Computed values

orthorhombic N<sub>3</sub>TaZr (100) [Pnma], film thickness 11.4 Å by DFT-HSE06 -> ionization energy 6.07 eV
hexagonal PPdSr [P6<sub>3</sub>/mmc] by DFT-r2SCAN -> a-axis lattice constant 4.134 Å, c-axis lattice parameter 8.936 Å, theoretical density 5.652 g/cc, mean nearest-neighbour (NN) spacing 2.681 Å, shortest interatomic distance d<sub>min</sub> 2.387 Å
trigonal NiRu (11-20) [P3m1], film thickness 7.9 Å by r2SCAN+rVV10 -> E<sub>vac</sub> − E<sub>F</sub> 4.56 eV
tetragonal CaCo<sub>4</sub>Ge<sub>4</sub>La [P4/mmm] by r2SCAN+rVV10 -> computed band gap E<sub>g</sub> 0.00 eV
monoclinic CoO<sub>4</sub>V (100) [C2/m], film thickness 16.6 Å by DFT-HSE06 -> computed minimum direct band gap 2.974 eV
tetragonal Ca<sub>2</sub>CuFeO<sub>3</sub>S (100) [P4/nmm], film thickness 5.6 Å by DFT-PBEsol -> density of states within about 0.2 eV of the Fermi energy 0.333 states/eV per atom, near-E<sub>F</sub> spin polarization -38.62 %, highest spin moment of any atom 3.276 μ_B
triclinic AlC<sub>4</sub>TiV<sub>2</sub> [P-1], neutral Al vacancy (Vac<sub>Al</sub>), 32-atom supercell by DFT-r2SCAN -> density of states within about 0.4 eV of the Fermi energy 0.279 states/eV per atom
tetragonal ClLaNb<sub>2</sub>O<sub>7</sub>Rb<sub>2</sub> [P4/mmm], N atom occupying an O lattice site (N<sub>O</sub>) (6-fold site), x_N = 14.3% by r2SCAN-L (remark: doubtful: differences from other cells or methods may come from unequal k-meshes, smearings or other settings) -> highest spin moment of any atom 0.582 μ_B